First-principles data

Q: What does r2SCAN+rVV10 give for AgCuInGaTe4 (I-4) (temperature: 300)?
A: The phonon thermal conductivity κ_ph in the direction where it is highest, from the Boltzmann equation with r2SCAN at room temperature is 3.57 W/(m·K), the isotope-pure κ_ph at room temperature, averaged over directions (BTE, r2SCAN) is 3.48 W/(m·K), the four-phonon (4ph) share of scattering among the phonons responsible for heat transport at room temperature from the Peierls–Boltzmann equation in r2SCAN is 22.0 %, the κ-weighted median phonon MFP (r2SCAN, BTE, 300 K) is 116.5 nm, the r2SCAN-BTE κ_l ∥ a at room temperature is 3.57 W/(m·K) and the b-axis lattice thermal conductivity at room temperature from the Boltzmann transport equation with r2SCAN is 3.57 W/(m·K).

Q: What does DFT-HSE06 give for the rubidium sodium bismuth fluoride Rb₂NaBiF₆ (P2₁/c, #14)?
A: The computed lowest direct bandgap is 6.51 eV.

Task: estimate the DFT-r2SCAN result for PaO₂Br (Cmcm, #63).
Answer: formation energy -3.26 eV per atom

Task: estimate the DFT-r2SCAN result for the tantalum tungsten carbide Ta₂WC₃ (P6₃/mmc, #194).
Answer: ρ_calc 14.89 g/cm^3, formation energy ΔE_cp relative to the most competing phases 106 meV/atom, cohesion energy 8.20 eV per atom and total density of states (TDOS) at E_F 0.24 per eV per atom